arsenic(V) sulfide (space group Fdd2); PET-MAD-S 1.6 (machine-learned potential); B0 6 GPa
Al2Ir3Mn3Ta3Tl (space group Imm2), (001)-plane biaxial strain: -0.75%; PET-OMat-S (machine-learned potential) (remark: without LO-TO splitting); highest optical phonon frequency at Γ 321 cm-1
CoPtNi4 (space group P2/m); PET-OMat-S (machine-learned potential); volume per atom 11.7 Å³/atom
NbNi2TiZn2 (space group P-3m1); SevenNet-0 (machine-learned potential); B0 157 GPa